| Crystal | Space group | System | Theory | Remark | Smallest-magnitude principal value of the ²⁹Si hyperfine tensor [MHz] | Middle principal silicon-29 HFC value by magnitude [MHz] | Largest-magnitude principal value of the ²⁹Si hyperfine tensor [MHz] |
|---|---|---|---|---|---|---|---|
| diamond cubic Si | Fd-3m | Ag on Si's site, charge -1, spin 1, about C3v symmetry, nucleus: Si with 4 Si at 2.36 Å, 7.69 Å from the atom with the most spin, mean of 6 alike | HSE06 | the ground state is unsure; the isotropic part lacks core polarization | -3.44 | -3.56 | -6.33 |
| 4H-SiC | - | Cr_Si, 4H polytype, charge 0, spin 1, on the quasi-cubic site of Si, about C3v symmetry, nucleus: Si with 4 C at 1.88 to 1.89 Å, 5.07 Å from the atom with the most spin | HSE06 | the isotropic part lacks core polarization | 0.87 | 1.12 | 1.12 |